Q: What does DFT (r2SCAN) give for Zr₃N₂(101̄4) (R3̄c)?
A: The surface energy σ is 2.25 J/m².

Q: What does r2SCAN+DMFT at 600 K, paramagnetic, with an assumed rate for phonons give for Ru₂O₃F (Amm2) (double counting: following, bands: r2scan, kelvin: 600) (remark: with mostly assumed scattering)?
A: The DMFT-calculated dc resistivity in the PM phase at 600 K is 151 μΩ cm.

Task: estimate the r2SCAN+rVV10 result for ScSbO₃ (R3m).
Answer: total magnetic moment per atom 0.00 μB/atom

Q: What does DFT (r2SCAN) give for Rh₃Sn₂Bi (P6/mmm)?
A: The average volume per atom is 19.9 Å3/atom.